First-principles data

compound & case & functional & remark & adsorption energy (negative if bound) [eV] \\
\hline
Si₂Cl₆* on m-HfO₂(001) fluorinated with 7.6 bridging F per nm² & associative (non-dissociative) adsorption at 0.95 nm⁻² & r2SCAN+rVV10 & not checked against measurements; partly dissociated, with a bond stretched by over 18%; one of several forms of this termination; the surface is metastable, as it has a lower form & -2.06 \\